Simulation summary

With r2SCAN+rVV10, we obtain for zinc phosphorus triselenide (space group R-3) a modulus of rigidity of 18 GPa and a Young's modulus of 46 GPa.
With r2SCAN+U, we obtain for V2HfHgO8 (space group I-4) a modulus of rigidity of 48 GPa and a Young's modulus of 133 GPa.